formula & space group & case & method & remark & ²⁷Al isotropic hyperfine coupling constant [MHz] & b(²⁷Al) = (A$_∥$ − A$_{iso}$)/2 [MHz] \\
\hline
alpha-aluminium oxide & R$\bar{3}$c & pair made of magnesium at the aluminum position and magnesium at the aluminum position (Mg$_{Al}$–Mg$_{Al}$), charge +1, spin 3/2, about C1 symmetry, nucleus: Al with 6 O at 1.83 to 2.01 Å, 1.83 Å from the atom with the most spin, mean of 2 alike & PBEsol on HSE06 geometries & the ground state is unsure; the isotropic part lacks core polarization & -6.24 & 0.20 \\
wurtzite AlN & P63mc & Ca on Al's site next to Ge on Al's site, charge +1, spin 1/2, about C1 symmetry, nucleus: Al with 4 N at 1.86 to 1.90 Å, 1.9 Å from the atom with the most spin, the lower in isotropic coupling's size of 2 such & DD-PBE0 on HSE06 geometries & the isotropic part lacks core polarization & -27.3 & 0.81 \\